First-principles data

Q: What does r2SCAN give for CrCuS2 (space group R3m, #160)?
A: The magnetic moment per atom is 0.0 μ_B/atom.

Task: estimate the r2SCAN+rVV10 result for BaBi3F4ITe3 (space group P3m1, #156).
Answer: magnetic moment per atom 0.0 μ_B/atom

Task: estimate the r2SCAN result for HMn2O8Rh3 (space group P21/m, #11).
Answer: magnetic moment per atom 0.0 μ_B/atom

Q: What does r2SCAN give for Co2Rh (space group Pnma, #62)?
A: The magnetic moment per atom is 1.6 μ_B/atom.

Task: estimate the r2SCAN+rVV10 result for Bi2CMg5 (space group I-4m2, #119).
Answer: magnetic moment per atom 0.0 μ_B/atom

Q: What does r2SCAN give for HfMgZn2 (space group Pmm2, #25)?
A: The magnetic moment per atom is 0.0 μ_B/atom.

Task: estimate the r2SCAN+rVV10 result for OSTe (space group P-62m, #189).
Answer: magnetic moment per atom 0.0 μ_B/atom

Task: estimate the r2SCAN+U result for O5Ti2Zr (space group P2/c, #13).
Answer: magnetic moment per atom 0.0 μ_B/atom